{"formula": "gas-phase reaction GeH3(NEt2) → GeH2 + HNEt2", "xc": "r2SCAN-D4//PBE0-D3(BJ)", "remark": "not checked against measurements", "reaction enthalpy at 298 K [kJ/mol]": 154.1}
{"formula": "(0001) surface of β-Si3N4 covered by 6.0 NH2 and 6.0 NH per nm²", "case": "reaction N-H* + Mo(NtBu)2(NMe2)2 → N-Mo(NtBu)2(NMe2)* + HNMe2 (first ligand exchange), slab model with a 1.50 nm² lateral cell", "xc": "r2SCAN+rVV10", "remark": "this method missed its lab check on barriers; includes a rearrangement after desorption", "overall barrier (largest rise from any state to a later one, desorption included) [eV]": 0.83}
{"formula": "bare TiN(100) surface", "case": "bis(ethylcyclopentadienyl)ruthenium adsorbed on a full inhibitor layer of trichloro(propyl)silane (bound by Si(nPr)Cl3 → SiC3H7Cl2* + Cl*; 1.7 per nm²), 1.78 nm² surface unit cell, gas-phase pressure of 10 Pa", "xc": "transition-state theory on r2SCAN+rVV10", "remark": "not checked against measurements; with estimated vibrations", "log10 of the equilibrium fractional coverage by the intact molecule, ignoring reactions (250 °C)": -6.7}
{"formula": "reconstructed fluorinated monoclinic ZrO2(-111) surface bearing F, after adsorption of 0.8 HF/nm²", "case": "periodic surface cell, 1.33 nm² in area", "xc": "r2SCAN+rVV10", "remark": "a rebuilt layer, which a real surface needn't reach", "highest occupied level of the slab's upper half (relative to vacuum) [eV]": -9.54, "lowest unoccupied level of the slab's upper half (relative to vacuum) [eV]": -4.49}
{"formula": "hafnon (HfO4Si)", "case": "Si antisite on the Hf site (Si_Hf), charge -1, spin 1/2, about C1 symmetry, nucleus: O with 1 Si at 1.59 Å and 1 Hf at 2.08 Å, 2.7 Å from the atom with the most spin", "xc": "DFT-HSE06", "principal ¹⁷O hyperfine value (smallest in size) [MHz]": -50.5, "principal ¹⁷O hyperfine value (middle in size) [MHz]": -50.6, "principal ¹⁷O hyperfine value (largest in size) [MHz]": -65.6, "core-polarization part of the isotropic ¹⁷O hyperfine coupling [MHz]": 3.10}
{"formula": "clean (110) surface of tungsten", "case": "surface W atom (bonded to 10 W, and to Cl of the adsorbate; level with the adsorbate-free surface's top heavy atom; one of 4 alike) beside reacted TiCl4 (split into Cl2Ti (on W) and 2 × Cl (on W)), areal coverage of 0.88 per square nanometer", "xc": "RPBE ΔSCF on r2SCAN+rVV10 geometries", "remark": "its lab check passed, but had no case like this; other products may be lower", "core-level W 4f7/2 binding energy (from the Fermi level, calibrated to one measured line) [eV]": 31.22, "core-level W 4f7/2 binding-energy shift (relative to the substrate's own line) [eV]": -0.18}
{"formula": "F⁺ elimination from CH2FCHF⁺ in vacuum to yield C2H3F", "case": "parent molecule: 1,2-difluoroethyl radical", "xc": "ωB97M-V//ωB97X-D3(BJ)", "remark": "not checked against measurements", "dissociation energy at 0 K [eV]": 11.00}
{"formula": "tetragonal (P42/nmc) phase of Hf0.5Zr0.5O2 doped with La on 6.25% of cation sites, with 1.56% of the O sites vacant for charge compensation", "case": "fully relaxed Hf15Zr15La2O63 supercell, one special quasi-random structure", "xc": "r2SCAN+rVV10", "remark": "this method missed its lab check; the tetragonal cell is distorted, and is tetragonal only on average", "energy relative to the polar Pca21 phase [meV per formula unit]": 17.1}
{"formula": "Mo(110) + 3.6 N/nm² (adsorbed on the bare surface)", "case": "reaction N(g) → N(surface), periodic surface cell, 0.84 nm² in area", "xc": "r2SCAN+rVV10", "remark": "this method missed its lab check", "mean reaction energy (from zero up to this coverage) [eV]": -6.85}
{"formula": "bare NiAl(110) surface", "case": "surface Al atom (bonded to 6 Ni and 2 Al, and to F of the adsorbate; 0.2 Å above the adsorbate-free surface's top heavy atom; one of 2 alike) beside intact adsorbed TaF5, areal coverage of 1.08 per square nanometer", "xc": "PBEsol ΔSCF on r2SCAN+rVV10 geometries", "remark": "its lab check passed, but had no case like this; its calibration, in a metal, may not carry over", "core-level Al 2p3/2 binding energy (from the Fermi level, calibrated to one measured line) [eV]": 72.96}
{"formula": "tetragonal (P42/nmc) ZrO2 with N on 1.56% of the anion sites and F on 1.56% of the anion sites", "case": "Zr32O62NF periodic cell, no epitaxial constraint, relaxed lattice", "xc": "DFT-PBEsol", "remark": "the same calculation in r2SCAN+rVV10 missed its lab check", "mean static permittivity (at fixed strain)": 54.0, "lowest principal static permittivity (at fixed strain)": 20.0, "middle principal static permittivity (at fixed strain)": 68.3, "highest principal static permittivity (at fixed strain)": 73.6}
{"formula": "H interstitial in 2:1:1 (In:Ga:Zn) amorphous In-Ga-Zn oxide", "case": "-1 charge state, H–In bond length 1.76 Å, shortest H···O distance 2.44 Å", "xc": "DFT-r2SCAN", "remark": "a learned potential made the glass; this method's wavenumbers just missed their lab check", "highest harmonic wavenumber of H [cm-1]": 1677, "Bader charge of H [e]": -0.42}